| formula | space group | case | method | remark | magnetization M [Bohr magnetons per atom] |
|---|---|---|---|---|---|
| Ce2Au2SiGe | P3m1 | 1 + 1 superlattice | PBEsol | - | 0.28 |
| PdPtNi6 | P-6m2 | superlattice with a 1 + 1 repeat | TASK | - | 0.70 |
| CdNiSn2N4 | I-4 | 1 + 1 superlattice | BEEF-vdW | - | 0.25 |
| Co4Ag2AlSn | P4/mmm | superlattice with a 2 + 2 repeat | PBEsol | - | 0.37 |
| Ta2Nb2Mn3Fe | Pmm2 | 4 + 4 superlattice | r2SCAN | doubtful: differences from other cells or methods may come from unequal k-meshes, smearings or other settings | 0.12 |
| Cs2MnCdBr6 | P-3m1 | superlattice with a 1 + 1 repeat | r2SCAN | - | 0.50 |
| MnIr2Co | P4/mmm | - | HISS | - | 1.31 |
| CoNiCuAl3 | Pmmm | superlattice with a 1 + 1 repeat | SOGGA | - | 0.05 |